DFT results

TaN [P-62m], Cd migration by the interstitial mechanism
functional: PBEsol on r2SCAN geometries
remark: not checked against measurements
activation energy for migration in the [001] direction: 2.60 eV
activation energy for migration in three dimensions: 3.01 eV
ΔE (true interstitial − most stable form, on a host atom's site): 0.13 eV
interstitial migration energy Em along a path that never takes a substitutional site: 2.47 eV